Within hybrid DFT (HSE06), monoclinic GaAl3Ca2Se8 (Pm) is found to have a mean distance from the Ca site to its 8 nearest neighbours of 3.178 Å.